Computed values

According to r2SCAN meta-GGA, Cd substituting for In in InAu2Bi (P-6m2) (1 in 8) (remark: doubtful) has an energy of substitution of 0.0 eV.

According to PBE+D3(BJ), Bi substituting for Se in TaNbSe2Te2 (P-6m2) (1 in 8) has an energy of substitution of 2.0 eV.

According to r2SCAN meta-GGA, the point defect Pb_Sr in RuHfSr2O6 (I4/m) (1 in 6) (remark: doubtful: it includes the strain energy of another functional's geometry) has an energy of substitution of 4.5 eV.

At the rev-vdW-DF2 level, the point defect Si_Sb in In4SbP3 (P-43m) (1 in 4) (remark: doubtful) shows an energy of substitution of 0.9 eV.